DFT results

At the DFT-r2SCAN level, trigonal ZrTiInN (space group P-3m1, No. 164) shows an atomic volume of 15.9 A^3/atom. At the HSEsol level, monoclinic In₁₅AlTe₈Se₁₆ (space group Cm, No. 8) shows a ΔHf of -0.58 eV atom⁻¹. Experiment gives Sn3N4 (Fd-3m) a band gap of 1.6 eV (γ, spinel, direct, approximate). According to DFT-HSE06, spinel tin(IV) nitride (space group Fd-3m, No. 227) has a computed band gap of 1.64 eV. According to r²SCAN+rVV10, monoclinic Sr₄SeS₃ (space group C2/m, No. 12) has an atomic volume of 28.0 A^3/atom. According to DFT-r2SCAN, a dilute solid solution of molybdenum in hexagonal Zr₂Co₃Ga (space group P6₃/mmc, No. 194) has a solution energy of Mo of 0.36 eV, an enthalpy of solution of Mo at saturation of 0.36 eV and a volume change per Mo solute atom of 7.4 Å3. According to DFT-r2SCAN, the (101) surface of Rb2C2O4 (space group Pbam) has a surface energy γ of 0.23 J/m². At the DFT-r2SCAN level, β-trizinc bis(orthophosphate) shows a magnetic moment per atom of 0.00 μB per atom. As measured, FeSbTe (P21/c) has a density of 7.97 g/cm³ (arsenopyrite type, 298 K, X-ray density). At the DFT-r2SCAN level, FeSbTe (space group P21/c) shows a D_calc of 7.91 g/cm^3, an energy relative to the most stable decomposition products of 82 meV/atom, an E_coh of 3.17 eV atom⁻¹ and an electronic density of states at the Fermi level N(EF) of 0.13 per eV per atom. At the r²SCANh level, Zn15SnGe16O48 (space group R3) shows a computed band gap of 1.54 eV. At the DFT-r2SCAN level, a neutral C vacancy in Nb2C (space group P-3m1) shows a total magnetic moment difference (cell with one vacancy minus perfect cell) of 0.00 μ_B. At the r²SCAN+rVV10 level, monoclinic Sc₅Se₅S₂ (space group C2/m, No. 12) shows an elongation of the Wulff shape of 1.05, a Wulff shape flatness of 1.13, a Wulff area ratio A_{hkl}/A_total for the dominant form of 42 %, an area-weighted mean surface energy from the Wulff construction of 0.709 J/m², a 5 nm particle formation energy of -1.869 eV atom⁻¹ and an equilibrium morphology sphericity of 0.89. At the DFT-r2SCAN level, the monoclinic Hf₃Ni₄As₄ (100) surface (space group Pm, No. 6) (treated as non-magnetic) shows a surface energy γ of 1.30 J/m².